Computed values

crystal & case & functional & remark & κL (⊥ c, 300 K) [W/mK] & c-axis lattice thermal conductivity κL at 300 K [W/mK] \\
\hline
4H-SiC & Gd substitutional on Si, 4H polytype, quasi-cubic (k) Si site, charge -1, no free-carrier scattering, 1e20 defects/cm³ & HSE06 (partly with r2SCAN force constants) + T-matrix and Boltzmann transport & the same calculation in r2SCAN missed its lab check on dopants that give free carriers; the defect's scattering is probably a little low; from a small supercell, whose images affect the defect strongly & 142 & 124 \\